Simulation summary

When Ca2MgIr4P3 in P-4m2 is calculated with r2SCAN, the unscreened plasma frequency is 3.29 eV, the rms electron group velocity at E_F is 4.59 ×10⁵ m/s, the ρ·λ is 22.9 ×10⁻¹⁶ Ω m², the lowest plasma frequency ω_p is 3.22 eV, the largest intraband plasma frequency is 3.44 eV and the best-axis ρλ is 21.4 ×10⁻¹⁶ Ω m². We ran r2SCAN+rVV10 on Cu2SnI4 in C2/m and found that its electron m* at 4° relative to the a–b plane normal is 0.37 m_0, its m_e* along b is 0.41 m_0 and its effective mass m_n* for electrons 4° away from the a axis is 0.97 m_0. We ran r2SCAN on Rb2LiNp3O12 in R-3m and found that its volume is 17.1 A^3/atom. We ran r2SCAN+rVV10 on Na2YGaCl6 in R3 and found that its formation energy is -2.08 eV/atom. When C12H14Cl2N2O2 in C2/c is calculated with r2SCAN+rVV10, the volume is 9.8 A^3/atom. When Rb2MgHg3F12 in R-3m is calculated with HSE06, the calculated E_g is 0.00 eV. We ran r2SCAN on MgHf2Zr in P4/mmm and found that its reflectance at 450 nm is 56 %, its reflectance at 550 nm is 56 %, its reflectance at 633 nm is 62 % and its reflectance at 650 nm is 63 %. When AgTaTe4 in P-1 is calculated with r2SCAN+rVV10, the volume is 26.5 A^3/atom. We ran r2SCAN on Ca2Ag3Zn2 in C2/m (remark: metallic, and in good metals electrons carry most of the heat) and found that its ratio of bulk to shear moduli (K/G) is 2.43, its longitudinal wave velocity is 3.79 km/s, its shear wave velocity is 1.95 km/s, its Debye velocity is 2.19 km/s, its θ_D is 236 K and its theoretical minimum κ_L is 0.56 W m⁻¹ K⁻¹. We ran r2SCAN on MgRhPd2B in P4/mmm and found that its localised surface plasmon Q factor (−ε_1/ε_2) for 633 nm light is 0.02, its fraction of incident sunlight absorbed by an opaque specimen is 39 %, its VLT (10 nm film) is 15 %, its hyperbolic bandwidth is 0.00 eV and its interband ε_2 averaged over 800–2500 nm is 36. When Ca2PtGa3 in Cm is calculated with r2SCAN, the closest Pt–Ga contact distance is 2.55 Å, the first-neighbor distance r(Ga–Ga) is 2.61 Å, the closest Ca–Ga contact distance is 3.04 Å and the closest Ca–Pt contact distance is 3.07 Å. We ran r2SCAN on La4NiS7 in C2/m and found that its elastic constant C46 is -7.7 GPa. When Sc4CoCu2 in Cmmm is calculated with r2SCAN (remark: metallic, and in good metals electrons carry most of the heat), the ratio of bulk to shear moduli (K/G) is 1.88, the longitudinal wave velocity is 5.40 km/s, the shear wave velocity is 3.01 km/s, the Debye velocity is 3.35 km/s, the θ_D is 378 K and the theoretical minimum κ_L is 0.91 W m⁻¹ K⁻¹. We ran r2SCAN on calcite-type InBO3 and found that its In 5s PDOS per atom integrated over occupied states is 0.5, its barycentre of the filled part of the In 5s band referenced to the valence band edge E_v is -5.53 eV, its In 5p PDOS per atom integrated over occupied states is 0.7, its barycentre of the filled part of the In 5p band referenced to the valence band edge E_v is -3.91 eV, its B 2p PDOS per atom integrated over occupied states is 1.0 and its barycentre of the filled part of the B 2p band referenced to the valence band edge E_v is -4.38 eV. We ran r2SCAN on CaLa4Sn15 in P4/mmm and found that its N(E_F) is 0.60 per eV per atom. When the 119Sn Mössbauer spectrum of Sn2TaS2 in P63/mmc is calculated with r2SCAN+rVV10, the Sn isomer shift relative to CaSnO3 or SnO2 is 3.05 mm/s and the quadrupole splitting ΔE_Q of Sn is -0.01 mm/s. When CaZr(AsO4)2 in C2/m is calculated with r2SCAN, the convex hull distance ΔE_hull is 36 meV/atom, the cohesive energy (E_coh) is 5.37 eV/atom and the calculated density is 4.00 g/cm³. We ran r2SCAN on Ta2SnB in P63/mmc and found that its elastic constant C11 is 236 GPa, its elastic constant C12 is 130 GPa, its elastic constant C13 is 140 GPa, its elastic constant C33 is 286 GPa and its elastic constant C44 is 126 GPa. We ran r2SCAN+U on Ba2V(BO3)2 in C2/m and found that its modulus of rigidity is 31.2 GPa, its Young's modulus is 84.4 GPa, its lateral contraction ratio ν is 0.35, its calculated density is 5.24 g/cm³, its bulk modulus of elasticity is 82.5 GPa and its universal anisotropy index A^U is 8.8. We ran r2SCAN+rVV10 on Y4InTe2Se in P2/m and found that its imaginary dielectric function ε_2 (interband only) at 3 eV is 6.5 and its imaginary dielectric function ε_2 (interband only) at 5 eV is 7.5. When Ca3Al2P4 in Pnnm is calculated with r2SCAN, the aluminum electric field gradient (V_zz) is -0.77 ×10²¹ V/m², the Al quadrupolar asymmetry parameter η_Q is 0.67, the abs(C_Q) for Al is 2.74 MHz and the Al NQR frequency ν_NQR (highest line) is 0.765 MHz. We ran r2SCAN+U on Tl2Ba2Ca3Cu4O12 (Tl-2234) and found that its calculated smallest direct band-gap energy E_g,dir is 0.49 eV and its calculated band-gap energy (incl. SOC) is 0.11 eV. We ran r2SCAN on CaCu2Ge2 in I4/mmm and found that its wavelength at the reflectance minimum is 650 nm and its reflectance at the dip is 36 %. When TiFe5Al4 in P4/mmm is calculated with r2SCAN, the titanium electric field gradient (V_zz) is -0.11 ×10²¹ V/m², the Ti quadrupolar asymmetry parameter η_Q is 0.75, the abs(C_Q) for Ti is 0.667 MHz and the Ti NQR frequency ν_NQR (highest line) is 0.134 MHz. When Mg5Ga2 in C2/c is calculated with r2SCAN, the reflectance at 450 nm is 76 %, the reflectance at 550 nm is 75 %, the reflectance at 633 nm is 72 % and the reflectance at 650 nm is 72 %. We ran r2SCAN + spin-orbit coupling on K2SiS4 in C2/m and found that its VB spin splitting is 0.00 meV, its valence-band spin-splitting constant is 0.00 eV Å, its spin splitting of the conduction band is 0.00 meV and its SOC-induced spin-splitting parameter α (conduction band) is 0.00 eV Å. When Fe2TeSe in P4mm is calculated with r2SCAN+rVV10, the volume is 22.8 A^3/atom. When Sn6SbTe3S2 in C2/m is calculated with r2SCAN+rVV10, the abs(C_Q) for S is 1.66 MHz and the S NQR frequency ν_NQR (highest line) is 0.925 MHz. We ran r2SCAN+rVV10 on C15H20BrNO3 in P21 and found that its convex hull distance ΔE_hull is 238 meV/atom, its cohesive energy (E_coh) is 4.60 eV/atom and its calculated density is 1.59 g/cm³. We ran r2SCAN on Nb2MoCr in P4/mmm and found that its real relative permittivity (n² − k²) at 633 nm is 1.9 and its Im(ε) at 633 nm is 28. When Y5NiAu4 in P4/mmm is calculated with r2SCAN, the incompressibility is 94 GPa. We ran r2SCAN+U on Ca2Cu3O5 in Immm and found that its volume is 11.3 A^3/atom.